We ran mBEEF on Fe2Co4AlGaC2 in I4/mmm, no. 139 and found that its net spin moment is 0.78 Bohr magnetons per atom.
When Mg2Mn2SeTe3 in P-4m2, no. 115 is calculated with AM05 (remark: not the ground state), the net spin moment is 1.25 Bohr magnetons per atom.
When CoNiIn2 in P4/mmm, no. 123 is calculated with HSE06 (remark: doubtful: the cell isn't fully relaxed), the net spin moment is 0.46 Bohr magnetons per atom.
When TiPt2Ni in P4/mmm, no. 123 (in the ZrPt2Ni lattice) is calculated with LDA, the net spin moment is 0.00 Bohr magnetons per atom.
We ran HSE06 on K2VBr3F in Immm (on the lattice of K2VCl3F) and found that its net spin moment is 0.43 Bohr magnetons per atom.
We ran LDA on Mo2Ru3Ni in P-6m2, no. 187 and found that its net spin moment is 0.00 Bohr magnetons per atom.
We ran HISS on NbAg2Cu in P4/mmm, no. 123 (in the NbRu2Cu lattice) and found that its net spin moment is 0.83 Bohr magnetons per atom.
When Mg2NiO3 in Immm, no. 71 is calculated with HSE06, the net spin moment is 0.00 Bohr magnetons per atom.
When V2RhSi2 in P4/mbm (on the lattice of Ti2RhSi2) is calculated with WC, the net spin moment is 0.45 Bohr magnetons per atom.
When Sc2Fe3Ir in R-3m, no. 166 is calculated with WC, the net spin moment is 0.77 Bohr magnetons per atom.
When NiGa2S4 in I-4, no. 82 is calculated with r²SCAN, the net spin moment is 0.29 Bohr magnetons per atom.
We ran PBE0-1/3 on MnTe in Cmc21 and found that its net spin moment is 0.00 Bohr magnetons per atom.